{"formula": "ordered Hf0.5Zr0.5O2", "sg": "Cmmm", "case": "chromium substituting for hafnium", "xc": "r²SCAN with HSE06 band edges", "remark": "less sure for a partly filled d or f shell; a charge may not be stable; the carriers may be the host's own; the host's gap may be too narrow; this method missed its lab check", "E(-2/-3) - E_VBM [eV]": 5.11, "E_CBM - E(-2/-3) [eV]": 0.19}